We ran PBEsol on the (110) surface of NbW2Mo (Fm-3m) (11.2 Å film) and found that its E_vac − E_F is 4.66 eV.

When a (100)-oriented film of WAgCu (about 11 Å thick, with Ni for the outermost Ag) is calculated with BEEF-vdW, the E_vac − E_F is 4.72 eV.

When the (110) surface of CaMgLaAg (P4mm) (5.3 Å film) is calculated with mBEEF, the E_vac − E_F is 3.04 eV.

When the (010) surface of CaAu2Zn5 (Immm) (11.1 Å film) is calculated with PBEsol, the E_vac − E_F is 4.01 eV.

When a (100) film of ZrPd2Zn2 (about 11 Å thick (on the ordered crystal's own axes), with Ni for the outermost Pd) is calculated with PBEsol, the E_vac − E_F is 4.49 eV.

We ran HSE06 on the (100) surface of ZrFeNiSi2 (I-4m2) (5.6 Å film) (remark: doubtful) and found that its E_vac − E_F is 4.53 eV.

When a (101)-oriented film of Mg2PdSn2 (about 9 Å thick (on the ordered crystal's own axes)) is calculated with SCAN+rVV10, the E_vac − E_F is 3.91 eV.

When the (100) surface of BaCu2GaS4 (I-42m) (15.8 Å film) is calculated with r2SCAN (remark: doubtful: the cell's symmetry or starting geometry may have kept it from a lower structure), the E_vac − E_F is 5.36 eV.

When a (10-10)-oriented film of La6GaSb2 (about 15 Å thick (on the ordered crystal's own axes), with Lu for the outermost La) is calculated with HSE06, the E_vac − E_F is 3.02 eV.

We ran PBEsol+D3 on the (100) surface of Sn2Ge3C (Imm2) (9.7 Å film) and found that its E_vac − E_F is 4.40 eV.

We ran r2SCAN on the (110) surface of W5Ir4Ni (P4/mmm) (7.7 Å film) and found that its E_vac − E_F is 4.80 eV.

When the (110) surface of Y3Sc7 (C2/m) (9.0 Å film) is calculated with HSE06, the E_vac − E_F is 2.91 eV.

We ran PBEsol on the (10-11) surface of VNi6Ge6 (P6/mmm) (3.8 Å film) and found that its E_vac − E_F is 4.65 eV.

When the (100) surface of ZrTiSi (P4/nmm) (3.8 Å film) is calculated with PBEsol, the E_vac − E_F is 3.72 eV.

When a (10-10) film of Ta2W9Mo (about 8 Å thick ({211} on the underlying cubic axes)) is calculated with r2SCAN, the E_vac − E_F is 4.26 eV.

When a (010)-oriented film of Sr2Ag2Ge (about 12 Å thick (on the ordered crystal's own axes)) is calculated with r2SCAN, the E_vac − E_F is 2.98 eV.

We ran HSE12s on the (100) surface of BaPtIn3 (P4/nmm) (7.2 Å film) and found that its E_vac − E_F is 3.68 eV.

When the (100) surface of LaMnFeSi2 (I-4m2) (7.9 Å film) is calculated with HSEsol, the E_vac − E_F is 3.76 eV.

When the (110) surface of Co2Si (Pnma) (5.8 Å film) is calculated with r2SCAN, the E_vac − E_F is 4.79 eV.

We ran LDA on the (11-20) surface of SrGa2Si2 (P-3m1) (6.3 Å film) and found that its E_vac − E_F is 3.72 eV.

When the (010) surface of PtNiCu2Al6 (Cm) (6.2 Å film) is calculated with r2SCAN, the E_vac − E_F is 4.74 eV.

We ran r2SCAN on the (110) surface of Ti2V2Mn (I4/mmm) (6.4 Å film) (remark: doubtful) and found that its E_vac − E_F is 4.48 eV.

We ran MS-PBEl on the (11-20) surface of In3AlP4 (R-3m) (5.7 Å film) and found that its E_vac − E_F is 4.66 eV.

We ran HSE06 on the (110) surface of ZrAuGa (Pnma) (5.2 Å film) and found that its E_vac − E_F is 4.32 eV.

When a (10-10)-oriented film of La6GaSn2 (about 7 Å thick (on the ordered crystal's own axes), with Sc for the outermost La) is calculated with r2SCAN, the E_vac − E_F is 3.25 eV.

When the (110) surface of Ti4MoNi (P4/mmm) (6.6 Å film) is calculated with WC, the E_vac − E_F is 3.90 eV.

When the (101) surface of W2Co (I4/mcm) (7.4 Å film) is calculated with AM05 (remark: doubtful: the cells may differ in a second way, such as a distortion that only some of them made, so their differences needn't come from the stated change), the E_vac − E_F is 4.30 eV.

We ran PBEsol on the (010) surface of Y6GaTe5 (C2/m) (19.2 Å film) and found that its E_vac − E_F is 3.07 eV.

We ran LDA on the (110) surface of PtNi4 (I4/m) (4.0 Å film) and found that its E_vac − E_F is 4.87 eV.

We ran PBEsol on the (010) surface of PdAu4Al (Amm2) (6.0 Å film) (remark: doubtful) and found that its E_vac − E_F is 4.85 eV.

When a (100) film of TiPt5 (about 10 Å thick, with Cu for the outermost Pt) is calculated with r2SCAN, the E_vac − E_F is 4.02 eV.

When the (11-20) surface of Ti2GaN (R3m) (8.9 Å film) is calculated with HISS, the E_vac − E_F is 3.23 eV.